{"compound": "Ti segregant at the Σ11 (113)[11̄0] STGB in fcc Ir", "system": "Ir-site substitution at the site of greatest compression, GB area per solute 0.86 nm²", "method": "r²SCAN", "remark": "this method missed its lab check", "segregation energy from substitutional solution in bulk iridium (negative when the solute is bound) [eV]": 0.04}